DFT results

Within LAK on r2SCAN geometries, an In atom (bonded to 5 O at 2.00 to 2.43 Å) in low-density a-InGaZnO₄ (ρ = 4.75 g/cm³) (quenched structure 6, no defects) (remark: such values missed their lab check, which had only other elements; a learned potential made the glass) is found to have a quadrupole coupling constant C_Q of ¹¹⁵In of -340 MHz.